At the r²SCAN level, Cu3TaTeSe3 (R3m) shows a main Raman peak position of 216 1/cm, an integrated intensity of the strongest Raman line as a percentage of the total of 37, a scattering efficiency of the strongest Raman-active phonon of 2300 ×10⁻⁹ per cm per sr, a total Raman scattering efficiency of 6100 ×10⁻⁹ per cm per sr and an average electronic dielectric constant of 7.04. At the r2SCAN+rVV10 and r2SCAN level, CHKN2 (P212121, No. 19) shows a main Raman peak position of 78 1/cm, an integrated intensity of the strongest Raman line as a percentage of the total of 14, a scattering efficiency of the strongest Raman-active phonon of 160 ×10⁻⁹ per cm per sr, a total Raman scattering efficiency of 1100 ×10⁻⁹ per cm per sr and an average electronic dielectric constant of 2.54. At the r2SCAN+rVV10 and r2SCAN level, BPS4 (I222, No. 23) shows a main Raman peak position of 459 1/cm, an integrated intensity of the strongest Raman line as a percentage of the total of 47, a scattering efficiency of the strongest Raman-active phonon of 1100 ×10⁻⁹ per cm per sr, a total Raman scattering efficiency of 2300 ×10⁻⁹ per cm per sr and an average electronic dielectric constant of 4.40. At the r²SCAN level, Al2CO (I-42d, No. 122) shows a main Raman peak position of 457 1/cm, an integrated intensity of the strongest Raman line as a percentage of the total of 65, a scattering efficiency of the strongest Raman-active phonon of 690 ×10⁻⁹ per cm per sr, a total Raman scattering efficiency of 1100 ×10⁻⁹ per cm per sr and an average electronic dielectric constant of 5.07. According to r²SCAN, Li4Al3Ge3O12Cl (P-43n, No. 218) has a main Raman peak position of 542 1/cm, an integrated intensity of the strongest Raman line as a percentage of the total of 52, a scattering efficiency of the strongest Raman-active phonon of 65 ×10⁻⁹ per cm per sr, a total Raman scattering efficiency of 120 ×10⁻⁹ per cm per sr and an average electronic dielectric constant of 2.51. According to r²SCAN, Zr3O3N2 (Cmc21, No. 36) has a main Raman peak position of 623 1/cm, an integrated intensity of the strongest Raman line as a percentage of the total of 18, a scattering efficiency of the strongest Raman-active phonon of 370 ×10⁻⁹ per cm per sr, a total Raman scattering efficiency of 2000 ×10⁻⁹ per cm per sr and an average electronic dielectric constant of 5.44. At the r2SCAN+rVV10 and r2SCAN level, BaSrMgP2 (Cmc21, No. 36) shows a main Raman peak position of 99 1/cm, an integrated intensity of the strongest Raman line as a percentage of the total of 14, a scattering efficiency of the strongest Raman-active phonon of 300 ×10⁻⁹ per cm per sr, a total Raman scattering efficiency of 2200 ×10⁻⁹ per cm per sr and an average electronic dielectric constant of 7.21. At the r²SCAN level, Y3ScO6 (Cmc21, No. 36) shows a main Raman peak position of 629 1/cm, an integrated intensity of the strongest Raman line as a percentage of the total of 11, a scattering efficiency of the strongest Raman-active phonon of 37 ×10⁻⁹ per cm per sr, a total Raman scattering efficiency of 340 ×10⁻⁹ per cm per sr and an average electronic dielectric constant of 4.04.